r2SCAN+rVV10//rev-vdW-DF2 predicts that ZnF* + H* → Zn* + HF* on the Mo(110) surface (remark: this method puts whole depositions too far uphill) has an energy of reaction with all species adsorbed separately of 1.50 eV.

RPBE//rev-vdW-DF2 predicts that the reaction N(CH3)2* → CH3NCH2* + H* on Ir(111) (remark: not checked against measurements) has an energy of reaction with all species adsorbed separately of -0.46 eV.